With r²SCAN+rVV10, we obtain for the band of the bend of OH bonded to Ga (mixed with the bend of OH bonded to two Zn; one mode per cell) at the reacting site before the step O-H* + O-SiH2(NEt2)* → (O)2SiH2* + HNEt2 (earlier: SiH2(NEt2)2 binds at O-H and loses NEt2 as HNEt2) on amorphous InGaZnO4 surface with 6.9 OH groups per nm² (simulation cell of 1.2 nm²) (remark: one small patch, and a learned potential made the glass) a contrib. of named motion to band of 74 %.

With r²SCAN+rVV10, we obtain for the band of the Al-O stretch of OH bonded to two Al (5 modes per cell) at the reacting site before the step O-H* + O-HfCl3* → (O)2HfCl2* + HCl (earlier: HfCl4 binds at O-H and loses Cl as HCl) on hydroxylated α-Al2O3(0001), with 15.3 bridging OH per nm² (1.4 nm² cell) (remark: less sure, as it couples to atoms that were held) a contrib. of named motion to band of 73 %.

Calculations on the band of the wag of NH2 bonded to Hf and Si (mixed with the twist of NH2 bonded to Hf and Si; antisymmetric Si-N stretch of N bonded to Hf and two Si; the 2nd highest in wavenumber of 4 such; one mode per cell) at the reacting site after the step N-H* + HfI4 → N-HfI3* + HI on (0001)-oriented β-Si3N4 with 6.0 NH2 and 6.0 NH surface species per nm² (simulation cell of 1.5 nm²) with r²SCAN+rVV10 (remark: the product may have lower forms) yield a contrib. of named motion to band of 34 %.

With r²SCAN+rVV10, we obtain for the band of the bend of OH bonded to Hf (2 modes per cell) at the reacting site before the step Hf-O-H* + Ti(OMe)4 → Hf-O-Ti(OMe)3* + MeOH (earlier: HfCl4 binds at O-H and loses Cl as HCl, then H2O replaces the grafted group's Cl with OH, releasing HCl (three times)) on α-cristobalite SiO2(101) with 4.9 single silanols per nm² (1.6 nm² cell) (remark: less sure, as it couples to atoms that were held) a contrib. of named motion to band of 58 %.